* InGaZnO4 with an amorphous structure, Zn atom (bonded to 5 O; 2.49 Å from the defect) at interstitial H (charge -1; as a hydroxyl; nearest metals Zn at 2.4 Å, Zn at 2.5 Å, Zn at 2.6 Å, In at 2.6 Å and Ga at 2.8 Å): DFT (r2SCAN) (remark: not checked against measurements; a learned potential made the glass; it may ionize in a larger cell; metals trap two of the electrons, and in HSE06 such forms are almost never as stable as charge +1; without the cell's charged background, about 0.2 eV higher per unit of positive charge; with the core hole its sign may differ) initial-state Zn 1s binding-energy shift (relative to its element's mean in the defect-free film) -0.31 eV, initial-state Zn 1s binding-energy shift (relative to the same atom without the defect) 0.11 eV
* amorphous In-Zn-O with In:Zn = 1:3, Zn atom (bonded to 4 O; 3.82 Å from the defect) at an O vacancy (charge 0; the missing O was bonded to 1 In and 3 Zn; nearest metals Zn at 1.7 Å, In at 1.9 Å, Zn at 1.9 Å, Zn at 2.2 Å and Zn at 3.0 Å): DFT (r2SCAN) (remark: not checked against measurements; a learned potential made the glass; it may ionize in a larger cell; with the core hole its sign may differ) initial-state Zn 1s binding-energy shift (relative to its element's mean in the defect-free film) 0.20 eV, initial-state Zn 1s binding-energy shift (relative to the same atom without the defect) 0.03 eV
* amorphous In-Ga-Zn oxide (In:Ga:Zn = 1:3:6), Zn atom (bonded to 4 O; 3.05 Å from the defect) at an O vacancy (charge +2; the missing O was bonded to 1 In and 2 Zn; nearest metals In at 2.3 Å, Zn at 2.6 Å, Zn at 2.9 Å, Zn at 2.9 Å and Zn at 3.1 Å): DFT (r2SCAN) (remark: not checked against measurements; a learned potential made the glass; without the cell's charged background, about 0.2 eV higher per unit of positive charge; with the core hole its sign may differ) initial-state Zn 1s binding-energy shift (relative to its element's mean in the defect-free film) 0.16 eV, initial-state Zn 1s binding-energy shift (relative to the same atom without the defect) 0.22 eV
* amorphous In-Zn-O with In:Zn = 1:1, Zn atom (bonded to 4 O; 3.84 Å from the defect) at interstitial H (charge -1; as H on metal; nearest metals In at 2.0 Å, In at 2.0 Å, Zn at 2.8 Å, In at 2.9 Å and In at 3.8 Å): DFT (r2SCAN) (remark: not checked against measurements; a learned potential made the glass; usually not the lowest form at this charge; without the cell's charged background, about 0.2 eV higher per unit of positive charge; with the core hole its sign may differ) initial-state Zn 1s binding-energy shift (relative to its element's mean in the defect-free film) 0.08 eV, initial-state Zn 1s binding-energy shift (relative to the same atom without the defect) -0.10 eV
* amorphous In-Ga-Zn oxide (In:Ga:Zn = 2:1:3), Zn atom (bonded to 4 O; to 5 O without the defect; 2.26 Å from the defect) at an O vacancy holding two H (charge +2; as one H on metal and a hydroxyl; the missing O was bonded to 1 In and 2 Zn; nearest metals Zn at 1.9 Å, In at 2.2 Å, Zn at 2.4 Å, In at 3.1 Å and Zn at 3.6 Å): DFT (r2SCAN) (remark: not checked against measurements; a learned potential made the glass; without the cell's charged background, about 0.2 eV higher per unit of positive charge; with the core hole its sign may differ) initial-state Zn 1s binding-energy shift (relative to its element's mean in the defect-free film) 0.09 eV, initial-state Zn 1s binding-energy shift (relative to the same atom without the defect) 0.86 eV
* amorphous In-Zn-O with In:Zn = 1:5, Zn atom (neighbours O at 1.89, 2.02 and 2.07 Å; H at 1.58 Å; nearest metal Zn at 2.86 Å; 1.58 Å from the defect) at interstitial H (charge -1; as H on metal; nearest metals Zn at 1.6 Å, Zn at 1.9 Å, Zn at 2.4 Å, Zn at 2.4 Å and Zn at 2.9 Å): DFT (r2SCAN) (remark: not checked against measurements; a learned potential made the glass; usually not the lowest form at this charge; without the cell's charged background, about 0.2 eV higher per unit of positive charge; with the core hole its sign may differ) initial-state Zn 1s binding-energy shift (relative to its element's mean in the defect-free film) 0.47 eV, initial-state Zn 1s binding-energy shift (relative to the same atom without the defect) 0.22 eV
* amorphous In-Ga-Zn-O (In:Ga:Zn = 1:3:2), Zn atom (bonded to 4 O; 3.69 Å from the defect) at an O vacancy (charge 0; the missing O was bonded to 1 Ga and 3 Zn; nearest metals Zn at 1.4 Å, Ga at 1.6 Å, Zn at 2.0 Å, Zn at 2.0 Å and Ga at 3.1 Å): DFT (r2SCAN) (remark: not checked against measurements; a learned potential made the glass; with the core hole its sign may differ) initial-state Zn 1s binding-energy shift (relative to its element's mean in the defect-free film) 0.52 eV, initial-state Zn 1s binding-energy shift (relative to the same atom without the defect) -0.03 eV
* amorphous In-Ga-Zn oxide (In:Ga:Zn = 3:2:1), Zn atom (neighbours O at 1.86, 1.93 and 1.95 Å; nearest metal Ga at 2.91 Å; 2.83 Å from the defect) at an O vacancy (charge +2; the missing O was bonded to 2 In and 1 Zn; nearest metals In at 2.3 Å, In at 2.6 Å, Zn at 2.8 Å, Ga at 2.9 Å and Ga at 3.4 Å): DFT (r2SCAN) (remark: not checked against measurements; a learned potential made the glass; without the cell's charged background, about 0.2 eV higher per unit of positive charge; with the core hole its sign may differ) initial-state Zn 1s binding-energy shift (relative to its element's mean in the defect-free film) 0.20 eV, initial-state Zn 1s binding-energy shift (relative to the same atom without the defect) 0.82 eV
* amorphous In-Zn oxide (In:Zn = 2:1), Zn atom (neighbours O at 2.01, 2.03, 2.12 and 2.25 Å; H at 1.71 Å; nearest metal Zn at 2.88 Å; 1.71 Å from the defect) at an O vacancy holding two H (charge 0; as two H on metals; the missing O was bonded to 2 In and 2 Zn; nearest metals In at 2.1 Å, Zn at 2.2 Å, Zn at 2.3 Å, In at 2.3 Å and Zn at 3.3 Å): DFT (r2SCAN) (remark: not checked against measurements; a learned potential made the glass; with the core hole its sign may differ) initial-state Zn 1s binding-energy shift (relative to its element's mean in the defect-free film) 0.35 eV, initial-state Zn 1s binding-energy shift (relative to the same atom without the defect) 0.41 eV
* amorphous In-Ga-Zn-O (In:Ga:Zn = 1:1:4), Zn atom (bonded to 4 O; to 5 O without the defect; 2.37 Å from the defect) at an O vacancy holding one H (charge -1; as H on metal; the missing O was bonded to 1 In, 1 Ga and 2 Zn; nearest metals Zn at 1.6 Å, In at 1.6 Å, Zn at 2.1 Å, Zn at 2.4 Å and Ga at 2.9 Å): DFT (r2SCAN) (remark: not checked against measurements; a learned potential made the glass; it may ionize in a larger cell; metals trap two of the electrons, and in HSE06 such forms are almost never as stable as charge +1; without the cell's charged background, about 0.2 eV higher per unit of positive charge; with the core hole its sign may differ) initial-state Zn 1s binding-energy shift (relative to its element's mean in the defect-free film) 0.06 eV, initial-state Zn 1s binding-energy shift (relative to the same atom without the defect) 0.20 eV
* amorphous In-Ga-Zn oxide (In:Ga:Zn = 5:1:3), Zn atom (bonded to 4 O; 3.02 Å from the defect) at interstitial H (charge -1; as a hydroxyl; nearest metals Ga at 2.4 Å, Ga at 2.5 Å, In at 2.6 Å, Zn at 3.0 Å and In at 3.1 Å): DFT (r2SCAN) (remark: not checked against measurements; a learned potential made the glass; it may ionize in a larger cell; metals trap two of the electrons, and in HSE06 such forms are almost never as stable as charge +1; includes a lasting rearrangement of the glass; without the cell's charged background, about 0.2 eV higher per unit of positive charge; with the core hole its sign may differ) initial-state Zn 1s binding-energy shift (relative to its element's mean in the defect-free film) -0.22 eV, initial-state Zn 1s binding-energy shift (relative to the same atom without the defect) -0.11 eV
* amorphous In-Ga-Zn-O (In:Ga:Zn = 4:2:3), Zn atom (bonded to 4 O; 2.56 Å from the defect) at interstitial H (charge +1; as a hydroxyl; nearest metals Zn at 2.2 Å, Zn at 2.6 Å, In at 2.6 Å, In at 2.7 Å and In at 2.8 Å): DFT (r2SCAN) (remark: not checked against measurements; a learned potential made the glass; without the cell's charged background, about 0.2 eV higher per unit of positive charge; with the core hole its sign may differ) initial-state Zn 1s binding-energy shift (relative to its element's mean in the defect-free film) 0.08 eV, initial-state Zn 1s binding-energy shift (relative to the same atom without the defect) 0.34 eV